Calculated properties

* Si2H2Cl4 (No. 14): MS-PBEl (remark: doubtful) hole conductivity effective mass (directional harmonic mean) 6.602 m_e
* Sr2Bi2O7 (Imma): PBEsol (remark: doubtful) hole conductivity effective mass (directional harmonic mean) 1.890 m_e
* ordered AlP0.875As0.125 (No. 42): r2SCAN hole conductivity effective mass (directional harmonic mean) 0.354 m_e
* C10H8Br2F2N2Pd (No. 2): HSEsol (remark: doubtful) hole conductivity effective mass (directional harmonic mean) 2.134 m_e